Computed values

PBE+D3(BJ) run on monoclinic NbS4Se2W2 (Cm), two-dimensional crystal, thickness of 2 layers finished: nearest-neighbor distance averaged over all atoms = 2.443 Å, thickness between the outermost atoms = 9.347 Å, mean interlayer spacing ⟨d⟩ = 6.038 Å
r2SCAN run on orthorhombic Ga3InP2Sb2 (Fmm2) (remark: doubtful: it includes the strain energy of another functional's geometry) finished: excess enthalpy over a mechanical mixture of P-4m2 In2PSb and P-4m2 Ga2PSb = 10.85 meV per atom
LDA run on triclinic ordered Sb2S1.5Te1.5 (P1), neutral vacant Te site (site 3 of 3), 40-atom supercell, elemental reference states (remark: doubtful: it includes the strain energy of another functional's geometry) finished: formation energy E_f = 1.62 eV
PET-OMat-S (machine-learned potential) run on tetragonal Al2IrPt (P4/mmm), neutral vacant Al site, 32-atom supercell, elemental reference states finished: formation energy E_f = 1.79 eV
r²SCAN+rVV10 run on 3R-MoSSe (R3m), sheet, 4 layers (remark: doubtful) finished: work function = 5.94 eV
PBE run on rutile VO2 (P42/mnm), (100) surface, 11.3 Å film finished: DOS within ~0.2 eV of EF = 0.649 states/eV per atom
MS2 run on SrAg4AsSb (R3m), Te substituting for As, 1 in 4 (remark: doubtful: it includes the strain energy of another functional's geometry) finished: substitutional energy = -0.09 eV
PBEsol run on orthorhombic Au2P2Pb (Cmcm), Si substituting for Pb, substitution level 1/6 finished: length of lattice vector a = 3.205 Å, b-axis length = 11.34 Å, c lattice constant = 11.19 Å, average nearest-neighbor distance at the 9-coordinate dopant site = 3.049 Å, volume change per atom = -1.361 %
PBEsol run on tetragonal AgAl2Cu (P4mm), (110) slab, 7.9 Å thick film finished: nearest-neighbor distance averaged over all atoms = 2.616 Å, geometric slab thickness excluding atomic radii = 6.229 Å, closest atom–atom distance = 2.434 Å
PBE run on rhombohedral As2PtZn (R3m), (11-20) slab, 6.1 Å thick film finished: work function = 4.91 eV
PBE run on GaAl3O6 (R-3), Ge substituting for Ga, 1 in 4 finished: length of lattice vector a = 4.954 Å, c lattice constant = 13.73 Å, average nearest-neighbor distance at the 6-coordinate dopant site = 2.090 Å, volume change per atom = 1.339 %
PET-OMat-S+D3(BJ) (machine-learned potential) run on InGa2Al2Sb5 (R3m) finished: atomic volume = 30.2 Å3/atom
PBE run on monoclinic BrCdS2Sb (C2/m), neutral vacant Sb site, 30-atom supercell, elemental reference states (remark: doubtful: it includes the strain energy of another functional's geometry) finished: formation energy E_f = 3.09 eV
vdW-DF-cx run on r-boron nitride, two-dimensional crystal, thickness of 2 layers (remark: doubtful) finished: E_vac − E_CBM = 1.57 eV [observed: BN (cubic, F-43m): electron affinity -0.3 eV]
MACE-MPA-0 (machine-learned potential) run on triclinic Al3Ga4O12Sc (P1) finished: bulk modulus B = 160 GPa
LDA run on AgTh2, thin film exposing the (101) face, approximately 9 Å thick finished: DOS within ~0.2 eV of EF = 1.363 states/eV per atom
HSE06 run on InAl3O6 (R3), N substituting for O (4-fold site), 16.7% N finished: computed electronic gap between occupied and empty levels = 2.175 eV, total spin moment ms of the cell = 1 μB, maximum local spin moment = 0.562 μB
PBEsol+D3(BJ) run on Li2GaAlO4 (C2/m) finished: computed band-gap energy = 4.50 eV
MACE-MPA-0+D3(BJ) (machine-learned potential) run on monoclinic ordered BiI0.75Br0.25 (Cm) finished: modulus of rigidity (Hill average) = 6.90 GPa, Young's modulus (Voigt–Reuss–Hill average) = 18.07 GPa, Γ-point frequency of the computational cell's topmost phonon branch = 129.3 1/cm, excess enthalpy over a mechanical mixture of C2/m BiI and C2/m BiBr = 1.271 meV per atom, Hill-averaged Poisson ratio = 0.310
HSEsol run on trigonal ordered In0.5Ga0.5S (P-3m1), two-dimensional crystal, 1L finished: computed band-gap energy = 2.91 eV
PET-OMAD-S (machine-learned potential) run on pyrite-type rhodium diselenide, (001) slab, 9.1 Å thick film finished: E_surf = 0.51 J m-2
LAK run on trigonal Al2AsBi (P3m1), (11-20) slab, 6.4 Å thick film finished: computed band-gap energy = 0.49 eV
EAM (force field) run on AgAl (R-3m), (11-20) surface, 7.3 Å film finished: E_surf = 1.13 J m-2
PBEsol run on Cd4Zn2S3Se3 (P3m1), neutral Se vacancy (next to 4 Cd), 36-atom cell finished: computed widest DOS gap near the Fermi level EF = 0.774 eV, computed electronic gap between occupied and empty levels = 0.774 eV
vdW-DF-cx run on tetragonal ordered Cd0.2Zn0.8Se (I-4m2), (100) slab, 8.1 Å thick film finished: E_vac − E_CBM = 3.68 eV
r²SCAN+rVV10 run on tetragonal zirconium(III) nitride (I4/mmm), -0.75% biaxial strain in the (001) plane finished: DOS within ~0.4 eV of EF = 0.315 states/eV per atom
PBEsol run on monoclinic AlGaIn2O6 (Cm) finished: computed band-gap energy = 1.76 eV
optB88-vdW run on Hf4ZrN5 (Immm) finished: DOS within ~0.2 eV of EF = 0.290 states/eV per atom
LDA run on orthorhombic As2CoMn (Pmn21), (100) slab, 6.9 Å thick film finished: DOS within ~0.2 eV of EF = 0.724 states/eV per atom, DOS spin polarization near EF = -16.15 %, maximum local spin moment = 3.353 μB
r²SCAN+SOC run on tetragonal LaPt2Si2 (P4/nmm), (110) slab, 8.5 Å thick film finished: DOS within ~0.2 eV of EF = 0.304 states/eV per atom
LDA run on ScAlN2 (P3m1), neutral Sc vacancy, 36-atom cell finished: total spin moment ms of the cell = 3 μB, maximum local spin moment = 0.572 μB
r2SCAN run on rutile-type zirconium(IV) oxide finished: computed band-gap energy = 4.10 eV [observed: ZrO2 (phase not stated): band gap 5.8 eV (indirect)]